Computed values

## substitutional Ta on the Si site at the Si-terminated CoSi2(111)/β-Si3N4(0001) coincidence interface, 1 solute per 0.49 nm², 4:1 surface unit cell match, twist angle 0°, Si3N4 strain -1.2% and -1.2%
r²SCAN results
remark: this method missed its lab check; an idealized interface, with no sites tried inside the Si3N4; depends on the coverage, as the cell is narrow; the fracture surfaces are metastable
Rice-Wang ΔW_sep per solute, solute retained on the cleaved CoSi2 surface (< 0 embrittling): -0.23 eV
change in ideal work of separation per unit area on solute segregation, solute remaining on the CoSi2 surface: -0.08 J/m^2